Relaxed structures from a DFT study of Fe on Al's site at the Sb core of the 30° Shockley partial in AlSb (F-43m)

They can include metastable forms and reference structures, such as a clean host or a free molecule. Learned potentials proposed many of the starting structures, and made any amorphous part.

The defect in the perfect supercell (Al287FeSb288, charge -2, net moment 3 μB), relaxed in r2SCAN:
576
Lattice="22.7057 -21.4071 0 22.7057 21.4071 0 0 0 17.4789" pbc="T T T"
Sb 22.702 -18.734 0
Al 25.224 -17.841 0
Sb 17.659 -15.163 0.001
Sb 25.227 -15.165 0.001
Al 20.181 -14.272 0
Al 27.75 -14.27 -0.001
Sb 12.613 -11.594 0
Sb 20.182 -11.595 0.001
Sb 27.751 -11.596 0.001
Al 15.136 -10.702 0
Al 22.706 -10.704 0
Sb 15.136 -8.026 0
Sb 22.705 -8.028 0.001
Sb 30.272 -8.025 0.007
Al 10.089 -7.133 0
Al 17.66 -7.134 0
Al 25.231 -7.139 0
Sb 10.09 -4.457 0
Sb 17.661 -4.458 0
Sb 25.234 -4.462 0
Al 5.038 -3.568 0
Al 12.613 -3.563 0
Al 20.186 -3.568 0
Sb 5.043 -0.892 0
Sb 12.614 -0.888 0
Sb 20.185 -0.892 -0.001
Sb 27.758 -0.897 0
Sb 35.315 -0.889 0.008
Al 7.565 0.004 0
Al 15.137 0.008 0
Al 22.71 -0.001 -0.001
Al 45.4 -0.006 0
Sb 7.569 2.678 0
Sb 15.137 2.681 -0.001
Sb 22.708 2.675 -0.001
Sb 30.277 2.671 0
Sb 37.841 2.675 0.001
Al 10.092 3.579 0
Al 17.661 3.577 -0.001
Al 25.231 3.567 -0.001
Al 32.8 3.567 0
Al 40.362 3.566 -0.001
Sb 25.228 6.243 -0.001
Sb 32.796 6.245 0
Al 20.178 7.144 -0.001
Al 27.751 7.135 -0.001
Al 35.319 7.136 0
Sb 27.75 9.812 -0.001
Al 22.695 10.705 0
Al 30.271 10.705 0
Al 15.146 10.77 0.012
Sb 30.273 13.382 -0.001
Al 17.598 14.239 0.013
Al 25.219 14.269 -0.001
Sb 25.223 16.946 -0.001
Al 36.625 -7.167 2.138
Al 21.439 -17.843 2.184
Sb 21.442 -15.165 2.185
Sb 29.015 -15.16 2.184
Al 16.396 -14.272 2.185
Al 23.965 -14.272 2.185
Sb 16.397 -11.594 2.185
Sb 23.966 -11.596 2.186
Sb 31.543 -11.588 2.18
Al 11.351 -10.702 2.185
Al 18.92 -10.703 2.185
Al 26.491 -10.704 2.184
Sb 11.352 -8.025 2.184
Sb 18.92 -8.027 2.185
Sb 26.484 -8.028 2.189
Sb 34.071 -8.017 2.166
Al 13.874 -7.133 2.184
Al 21.445 -7.137 2.185
Al 29.012 -7.142 2.182
Sb 6.305 -4.458 2.184
Sb 13.875 -4.457 2.185
Sb 21.447 -4.461 2.185
Sb 29.021 -4.463 2.185
Sb 36.574 -4.476 2.166
Al 8.826 -3.564 2.185
Al 16.399 -3.564 2.185
Al 23.973 -3.571 2.184
Al 31.556 -3.583 2.167
Al 39.093 -3.587 2.168
Sb 1.258 -0.894 2.184
Sb 8.829 -0.889 2.185
Sb 16.399 -0.889 2.184
Sb 23.971 -0.894 2.184
Sb 31.54 -0.9 2.185
Sb 39.099 -0.902 2.18
Al 3.778 0 2.185
Al 11.352 0.007 2.185
Al 18.924 0.002 2.184
Al 26.498 -0.005 2.183
Al 34.062 0.003 2.183
Al 41.617 -0.009 2.181
Sb 3.783 2.676 2.185
Sb 11.354 2.68 2.184
Sb 18.923 2.676 2.183
Sb 26.493 2.673 2.184
Sb 34.055 2.681 2.189
Sb 41.623 2.671 2.184
Al 6.306 3.572 2.184
Al 13.877 3.58 2.184
Al 21.446 3.57 2.184
Al 29.017 3.564 2.184
Al 36.58 3.566 2.185
Sb 21.444 6.244 2.183
Sb 29.013 6.242 2.184
Sb 36.58 6.245 2.186
Sb 13.877 6.251 2.181
Al 8.834 7.147 2.181
Al 16.404 7.142 2.189
Al 23.966 7.137 2.184
Al 31.535 7.136 2.185
Sb 16.399 9.805 2.181
Sb 23.966 9.812 2.183
Sb 31.535 9.814 2.184
Al 11.367 10.72 2.168
Al 18.914 10.708 2.187
Al 26.486 10.704 2.184
Sb 18.927 13.381 2.181
Sb 26.489 13.38 2.183
Al 21.439 14.265 2.189
Al 29.009 14.273 2.184
Sb 21.438 16.944 2.181
Al 23.956 17.835 2.184
Sb 22.703 -18.734 4.37
Al 25.225 -17.839 4.37
Sb 17.657 -15.166 4.37
Sb 25.229 -15.163 4.37
Al 20.18 -14.274 4.37
Al 27.753 -14.268 4.369
Sb 12.612 -11.594 4.37
Sb 20.181 -11.596 4.37
Sb 27.755 -11.593 4.369
Al 15.135 -10.702 4.37
Al 22.705 -10.705 4.37
Al 30.283 -10.7 4.365
Sb 15.135 -8.026 4.37
Sb 22.702 -8.028 4.372
Sb 30.281 -8.025 4.367
Al 10.09 -7.133 4.369
Al 17.658 -7.134 4.369
Al 25.227 -7.138 4.372
Al 32.817 -7.145 4.352
Sb 10.091 -4.457 4.37
Sb 17.66 -4.458 4.37
Sb 25.232 -4.461 4.37
Sb 32.803 -4.465 4.366
Sb 40.358 -4.467 4.364
Al 5.04 -3.567 4.37
Al 12.613 -3.563 4.37
Al 20.186 -3.569 4.369
Al 27.761 -3.574 4.368
Al 35.334 -3.584 4.352
Sb 5.044 -0.89 4.37
Sb 12.614 -0.888 4.37
Sb 20.186 -0.894 4.368
Sb 27.755 -0.895 4.37
Sb 35.318 -0.9 4.368
Sb 42.883 -0.898 4.368
Al 7.566 0.005 4.37
Al 15.138 0.006 4.37
Al 22.71 -0.002 4.369
Al 30.282 -0.007 4.368
Al 37.841 -0.011 4.365
Sb 7.569 2.68 4.37
Sb 15.138 2.679 4.369
Sb 22.708 2.674 4.368
Sb 30.275 2.672 4.37
Sb 37.84 2.67 4.37
Al 10.093 3.577 4.369
Al 17.664 3.567 4.372
Al 25.232 3.566 4.369
Al 32.797 3.57 4.372
Al 40.361 3.562 4.369
Sb 17.664 6.237 4.371
Sb 25.23 6.242 4.368
Sb 32.795 6.247 4.372
Sb 10.095 6.25 4.368
Al 12.62 7.149 4.367
Al 20.184 7.137 4.37
Al 27.752 7.135 4.369
Al 35.318 7.136 4.37
Sb 12.618 9.82 4.363
Sb 20.184 9.81 4.368
Sb 27.752 9.812 4.368
Al 15.147 10.709 4.364
Al 22.704 10.703 4.37
Al 30.272 10.706 4.369
Sb 15.134 13.381 4.368
Sb 22.713 13.379 4.371
Sb 30.275 13.382 4.368
Al 17.657 14.26 4.364
Al 25.229 14.27 4.372
Sb 25.226 16.947 4.369
Al 20.172 17.829 4.367
Al 22.697 21.402 4.369
Al 21.439 -17.843 6.555
Sb 21.442 -15.165 6.555
Sb 29.015 -15.16 6.555
Al 16.396 -14.274 6.555
Al 23.966 -14.272 6.555
Sb 16.396 -11.596 6.555
Sb 23.968 -11.596 6.555
Sb 31.541 -11.59 6.554
Al 11.351 -10.701 6.555
Al 18.919 -10.704 6.555
Al 26.494 -10.703 6.555
Sb 11.351 -8.025 6.555
Sb 18.917 -8.027 6.555
Sb 26.493 -8.027 6.555
Sb 34.061 -8.023 6.554
Al 13.874 -7.133 6.555
Al 21.441 -7.136 6.555
Al 29.024 -7.14 6.554
Al 36.594 -7.145 6.553
Sb 6.306 -4.457 6.554
Sb 13.875 -4.457 6.555
Sb 21.446 -4.46 6.555
Sb 29.019 -4.462 6.555
Sb 36.577 -4.465 6.554
Al 8.828 -3.564 6.555
Al 16.399 -3.565 6.555
Al 23.972 -3.57 6.555
Al 31.551 -3.579 6.555
Al 39.102 -3.583 6.554
Sb 1.258 -0.894 6.555
Sb 8.83 -0.888 6.555
Sb 16.399 -0.891 6.554
Sb 23.97 -0.894 6.555
Sb 31.539 -0.898 6.555
Sb 39.099 -0.9 6.554
Al 3.779 0 6.555
Al 11.353 0.007 6.555
Al 18.926 -0.003 6.555
Al 26.496 -0.004 6.555
Al 34.065 -0.01 6.555
Al 41.62 -0.009 6.555
Sb 3.783 2.677 6.555
Sb 11.354 2.681 6.554
Sb 18.926 2.669 6.554
Sb 26.491 2.674 6.554
Sb 34.057 2.672 6.555
Sb 41.623 2.671 6.555
Al 6.307 3.573 6.555
Al 13.878 3.576 6.554
Al 21.448 3.566 6.554
Al 29.015 3.565 6.555
Al 36.58 3.562 6.555
Sb 13.878 6.249 6.554
Sb 21.447 6.241 6.554
Sb 29.012 6.243 6.555
Sb 36.579 6.242 6.555
Al 8.835 7.144 6.554
Al 16.404 7.139 6.553
Al 23.969 7.134 6.554
Al 31.533 7.14 6.555
Sb 16.4 9.81 6.553
Sb 23.97 9.81 6.554
Sb 31.533 9.816 6.555
Al 11.366 10.709 6.554
Al 18.922 10.703 6.554
Al 26.49 10.703 6.554
Sb 18.922 13.378 6.553
Sb 26.497 13.379 6.554
Al 21.442 14.266 6.554
Al 29.015 14.273 6.555
Sb 21.44 16.944 6.554
Al 23.96 17.835 6.555
Sb 22.703 -18.734 8.74
Al 25.225 -17.839 8.74
Sb 17.657 -15.166 8.739
Sb 25.229 -15.163 8.74
Al 20.18 -14.274 8.739
Al 27.753 -14.268 8.74
Sb 12.612 -11.594 8.739
Sb 20.181 -11.596 8.739
Sb 27.755 -11.593 8.74
Al 15.135 -10.702 8.74
Al 22.705 -10.705 8.739
Al 30.283 -10.7 8.744
Sb 15.135 -8.026 8.74
Sb 22.703 -8.028 8.738
Sb 30.281 -8.025 8.741
Al 10.09 -7.133 8.74
Al 17.658 -7.134 8.74
Al 25.228 -7.138 8.737
Sb 10.091 -4.457 8.74
Sb 17.66 -4.458 8.74
Sb 25.232 -4.461 8.739
Sb 32.803 -4.465 8.744
Sb 40.358 -4.466 8.745
Al 5.041 -3.567 8.74
Al 12.613 -3.564 8.74
Al 20.186 -3.569 8.74
Al 27.761 -3.574 8.742
Sb 5.044 -0.89 8.74
Sb 12.614 -0.889 8.74
Sb 20.186 -0.894 8.741
Sb 27.755 -0.895 8.739
Sb 35.318 -0.9 8.742
Sb 42.883 -0.898 8.741
Al 7.566 0.005 8.74
Al 15.138 0.005 8.74
Al 22.71 -0.002 8.74
Al 30.282 -0.008 8.742
Al 37.841 -0.011 8.744
Sb 7.569 2.68 8.74
Sb 15.138 2.678 8.74
Sb 22.708 2.674 8.74
Sb 30.275 2.672 8.739
Sb 37.84 2.67 8.74
Al 10.093 3.577 8.74
Al 17.664 3.566 8.737
Al 25.232 3.566 8.74
Al 32.797 3.569 8.737
Al 40.361 3.562 8.74
Sb 17.664 6.236 8.736
Sb 25.229 6.242 8.74
Sb 32.795 6.247 8.738
Sb 10.095 6.25 8.741
Al 12.62 7.148 8.742
Al 20.184 7.137 8.738
Al 27.751 7.135 8.74
Al 35.318 7.136 8.739
Sb 12.618 9.82 8.745
Sb 20.185 9.81 8.739
Sb 27.751 9.812 8.74
Al 15.147 10.709 8.742
Al 22.704 10.702 8.738
Al 30.272 10.706 8.74
Sb 15.134 13.381 8.738
Sb 22.713 13.378 8.736
Sb 30.275 13.382 8.741
Al 17.658 14.26 8.742
Al 25.23 14.27 8.737
Sb 25.227 16.947 8.74
Al 20.172 17.829 8.742
Al 22.697 21.402 8.74
Al 32.817 -7.145 8.757
Al 35.335 -3.584 8.757
Al 21.439 -17.843 10.925
Sb 21.442 -15.165 10.924
Sb 29.015 -15.16 10.925
Al 16.396 -14.272 10.924
Al 23.965 -14.272 10.924
Sb 16.397 -11.594 10.924
Sb 23.966 -11.596 10.924
Sb 31.543 -11.588 10.929
Al 11.351 -10.702 10.925
Al 18.92 -10.703 10.924
Al 26.491 -10.704 10.925
Sb 11.352 -8.025 10.925
Sb 18.92 -8.027 10.924
Sb 26.485 -8.028 10.92
Sb 34.071 -8.017 10.943
Al 13.874 -7.133 10.925
Al 21.445 -7.137 10.924
Al 29.014 -7.142 10.927
Sb 6.305 -4.458 10.925
Sb 13.875 -4.457 10.925
Sb 21.447 -4.461 10.925
Sb 29.021 -4.463 10.925
Sb 36.574 -4.476 10.943
Al 8.827 -3.564 10.925
Al 16.399 -3.564 10.925
Al 23.973 -3.571 10.925
Al 31.556 -3.583 10.942
Al 39.092 -3.588 10.941
Sb 1.258 -0.894 10.925
Sb 8.829 -0.889 10.925
Sb 16.399 -0.89 10.925
Sb 23.971 -0.894 10.925
Sb 31.54 -0.9 10.924
Sb 39.099 -0.903 10.929
Al 3.779 0 10.925
Al 11.352 0.006 10.924
Al 18.924 0.002 10.925
Al 26.497 -0.005 10.926
Al 34.063 0.001 10.927
Al 41.617 -0.01 10.928
Sb 3.783 2.676 10.924
Sb 11.354 2.68 10.925
Sb 18.923 2.676 10.926
Sb 26.493 2.673 10.925
Sb 34.056 2.68 10.92
Sb 41.623 2.671 10.925
Al 6.306 3.573 10.925
Al 13.877 3.579 10.925
Al 21.446 3.57 10.925
Al 29.017 3.564 10.925
Al 36.58 3.565 10.925
Sb 13.877 6.249 10.928
Sb 21.444 6.244 10.926
Sb 29.013 6.242 10.925
Sb 36.58 6.244 10.924
Al 8.834 7.147 10.928
Al 16.404 7.138 10.918
Al 23.965 7.137 10.925
Al 31.535 7.136 10.924
Sb 16.401 9.801 10.923
Sb 23.966 9.812 10.926
Sb 31.534 9.813 10.925
Al 11.367 10.72 10.94
Al 18.915 10.707 10.92
Al 26.486 10.704 10.925
Sb 18.931 13.38 10.924
Sb 26.489 13.38 10.926
Al 21.442 14.265 10.918
Al 29.009 14.273 10.925
Sb 21.439 16.944 10.928
Al 23.956 17.835 10.925
Al 36.625 -7.167 10.967
Sb 22.703 -18.734 13.109
Al 25.224 -17.84 13.109
Sb 17.658 -15.163 13.109
Sb 25.227 -15.165 13.109
Al 20.181 -14.272 13.109
Al 27.75 -14.27 13.11
Sb 12.613 -11.594 13.109
Sb 20.182 -11.595 13.109
Sb 27.751 -11.596 13.108
Al 15.136 -10.702 13.109
Al 22.706 -10.704 13.109
Al 30.277 -10.698 13.116
Sb 15.136 -8.026 13.109
Sb 22.705 -8.028 13.109
Sb 30.272 -8.025 13.103
Al 10.089 -7.133 13.11
Al 17.66 -7.134 13.109
Al 25.232 -7.139 13.109
Sb 10.09 -4.457 13.11
Sb 17.661 -4.458 13.109
Sb 25.234 -4.462 13.109
Sb 32.819 -4.476 13.113
Sb 40.351 -4.476 13.124
Al 5.038 -3.568 13.11
Al 12.613 -3.563 13.11
Al 20.186 -3.568 13.11
Al 27.764 -3.576 13.112
Sb 5.043 -0.892 13.11
Sb 12.614 -0.888 13.11
Sb 20.185 -0.893 13.11
Sb 27.758 -0.897 13.11
Sb 35.316 -0.891 13.102
Sb 42.883 -0.899 13.111
Al 7.565 0.004 13.109
Al 15.137 0.007 13.11
Al 22.71 -0.001 13.11
Al 30.286 -0.009 13.112
Al 37.838 -0.006 13.116
Al 45.401 -0.005 13.109
Sb 7.568 2.678 13.11
Sb 15.137 2.681 13.11
Sb 22.707 2.675 13.11
Sb 30.277 2.671 13.109
Sb 37.841 2.675 13.108
Al 10.091 3.578 13.109
Al 17.661 3.576 13.11
Al 25.231 3.567 13.11
Al 32.8 3.567 13.109
Al 40.362 3.566 13.11
Sb 10.095 6.249 13.111
Sb 17.657 6.247 13.112
Sb 25.228 6.243 13.11
Sb 32.796 6.245 13.109
Al 20.178 7.144 13.109
Al 27.751 7.135 13.109
Al 35.319 7.136 13.109
Al 12.617 7.166 13.111
Sb 12.623 9.829 13.124
Sb 20.175 9.816 13.111
Sb 27.75 9.812 13.11
Al 22.695 10.706 13.109
Al 30.271 10.705 13.109
Al 15.148 10.763 13.092
Sb 22.7 13.381 13.112
Sb 30.273 13.382 13.11
Al 17.606 14.24 13.093
Al 25.219 14.269 13.11
Sb 25.224 16.946 13.11
Al 20.154 17.825 13.111
Al 32.816 -7.167 13.165
Al 35.354 -3.576 13.164
Sb 15.101 13.404 13.178
Al 21.442 -17.837 15.294
Sb 21.445 -15.161 15.294
Sb 29.008 -15.169 15.294
Al 16.397 -14.272 15.294
Al 23.967 -14.27 15.294
Sb 16.397 -11.594 15.294
Sb 23.968 -11.594 15.294
Sb 31.535 -11.604 15.294
Al 11.351 -10.702 15.294
Al 18.921 -10.703 15.294
Al 26.493 -10.703 15.294
Al 34.041 -10.64 15.294
Sb 11.352 -8.025 15.294
Sb 18.921 -8.027 15.294
Sb 26.491 -8.027 15.294
Sb 34.141 -7.999 15.295
Al 13.874 -7.133 15.294
Al 21.445 -7.137 15.294
Al 29.022 -7.145 15.294
Fe 36.581 -7.133 15.286
Sb 6.304 -4.458 15.294
Sb 13.875 -4.457 15.294
Sb 21.447 -4.461 15.294
Sb 29.025 -4.465 15.294
Sb 36.58 -4.544 15.296
Al 8.826 -3.564 15.294
Al 16.399 -3.564 15.294
Al 23.974 -3.571 15.294
Al 31.562 -3.587 15.294
Al 39.038 -3.575 15.294
Sb 1.255 -0.897 15.294
Sb 8.829 -0.889 15.294
Sb 16.399 -0.889 15.294
Sb 23.971 -0.894 15.294
Sb 31.544 -0.902 15.294
Sb 39.111 -0.89 15.294
Al 3.775 -0.003 15.294
Al 11.352 0.008 15.294
Al 18.924 0.003 15.294
Al 26.498 -0.005 15.294
Al 34.069 -0.005 15.294
Al 41.62 0.002 15.294
Sb 3.779 2.672 15.294
Sb 11.354 2.681 15.294
Sb 18.922 2.677 15.294
Sb 26.493 2.673 15.294
Sb 34.058 2.676 15.294
Sb 41.629 2.681 15.294
Al 6.301 3.566 15.294
Al 13.876 3.584 15.294
Al 21.445 3.572 15.294
Al 29.017 3.564 15.294
Al 36.581 3.565 15.294
Sb 21.442 6.246 15.293
Sb 29.013 6.242 15.294
Sb 36.58 6.244 15.294
Sb 13.876 6.254 15.294
Al 8.824 7.14 15.294
Al 23.964 7.138 15.294
Al 31.535 7.136 15.294
Al 16.397 7.165 15.294
Sb 16.381 9.829 15.293
Sb 23.963 9.813 15.294
Sb 31.534 9.813 15.294
Al 18.899 10.718 15.293
Al 26.484 10.704 15.294
Sb 18.898 13.389 15.294
Sb 26.488 13.38 15.294
Al 21.414 14.263 15.294
Al 29.008 14.273 15.294
Sb 21.433 16.942 15.294
Al 23.95 17.832 15.294
Al 32.815 -7.166 17.424
Al 35.353 -3.573 17.426
Sb 15.092 13.41 17.399
Al 30.277 -10.698 17.472
Sb 32.818 -4.475 17.476
Sb 40.349 -4.476 17.464
Al 27.764 -3.576 17.476
Sb 42.883 -0.9 17.477
Al 30.286 -0.009 17.476
Al 37.838 -0.006 17.472
Sb 17.657 6.248 17.476
Sb 10.096 6.25 17.477
Al 12.618 7.167 17.476
Sb 12.623 9.831 17.463
Sb 20.175 9.817 17.475
Sb 22.7 13.381 17.476
Al 20.153 17.824 17.476
